First-principles data

| crystal | system | functional | remark | partial charge of the reacting N atom at the transition state from Bader analysis [e] | partial charge of the reacting H atom at the transition state from Bader analysis [e] | partial charge of the reacting Ru atom at the transition state from Bader analysis [e] | partial charge of the reacting C atom at the transition state from Bader analysis [e] |
|---|---|---|---|---|---|---|---|
| amorphous Si$_3$N$_4$ with surface densities of 4.3 NH$_2$ and 4.3 NH per nm² | reaction N-H* + Ru(tmm)(CO)3 → N-Ru(CO)3(tmm·H)* (Ru(tmm)(CO)3 = tricarbonyl(trimethylenemethane)ruthenium) at a full inhibitor layer of benzenethiol (bound by PhSH + NH2* → C6H5S* + NH3; 3.4 per nm²), less one molecule per cell,, A = 1.16 nm² per cell | r²SCAN+rVV10 | one patch of a glass that a learned potential made; the slab has a lower form | -1.57 | 0.37 | 1.02 | -0.16 |